First-principles data

crystal  system  method  remark  energy of the initial state relative to the neutral dangling bond alone, H2 in the gas and an electron at the conduction edge of Si [eV]  energy of the transition state relative to the neutral dangling bond alone, H2 in the gas and an electron at the conduction edge of Si [eV]  energy of the final state relative to the neutral dangling bond alone, H2 in the gas and an electron at the conduction edge of Si [eV]
Si dangling bond back-bonded to three Si atoms near the Al₂O₃/Si(001) interface  0.5 Å into the Si from interface 2, the lower (001) face of Si against Al2O3, total charge -1, reaction: Si-H + H in a bond of the channel → bare Si + H2  HISS  one path at one site in one model; the bonds that change differ from those named; the same calculation in HSE06 missed its lab check  -0.33  0.95  -0.16